When K2ThSnSe4 (No. 10) is calculated with PBEsol, the hole effective mass (harmonic mean over directions) is 0.537 m₀, the Hill-averaged shear modulus G_H is 19.92 GPa, the E_Hill is 50.21 GPa, the Poisson's ratio (Hill) is 0.260, the polycrystalline longitudinal sound velocity is 3.472 km/s and the aggregate shear-wave velocity V_S is 1.978 km/s.
We ran r2SCAN on Cd2Si2PSbAs2 (No. 5) and found that its hole effective mass (harmonic mean over directions) is 0.160 m₀, its Γ-point frequency of the computational cell's topmost phonon branch is 446.5 cm^-1 and its mixing enthalpy with respect to C2 Cd2Si2PAs3 and C2 Cd2Si2PSb3 is 9.219 meV atom⁻¹.
We ran MS-PBEl on HgSnSe (No. 156) (remark: doubtful: the gap is so narrow that the bands may be inverted) and found that its hole effective mass (harmonic mean over directions) is 0.401 m₀.
We ran PBEsol+U on BaMnWO6 (P312) (remark: doubtful) and found that its hole effective mass (harmonic mean over directions) is 1.104 m₀.
When Tl3BiSe3 (R3m) is calculated with TASK, the hole effective mass (harmonic mean over directions) is 0.431 m₀.
When Mg2Cd3ZnTe6 (No. 21) is calculated with r2SCAN, the hole effective mass (harmonic mean over directions) is 0.319 m₀.
When SrAlSiP3 (No. 4) is calculated with PBEsol, the hole effective mass (harmonic mean over directions) is 0.566 m₀, the Hill-averaged shear modulus G_H is 23.23 GPa, the E_Hill is 62.42 GPa, the Γ-point frequency of the computational cell's topmost phonon branch is 492.0 cm^-1, the Poisson's ratio (Hill) is 0.343 and the polycrystalline longitudinal sound velocity is 5.868 km/s.
We ran r2SCAN on InZrF5 (No. 44) (remark: doubtful) and found that its hole effective mass (harmonic mean over directions) is 1.599 m₀.